First-principles data

r²SCAN gives Sr3Ru4O12 (I4/mmm, tetragonal) a magnetic moment of 0.53 μB/atom. r²SCAN gives Ti4Nb2Re4Hg3 (I4/mmm, tetragonal) a crystal density of 12.97 g/cm3, an E_coh per atom of 5.14 eV atom⁻¹ and a DOS at E_F of 0.441 per eV per atom.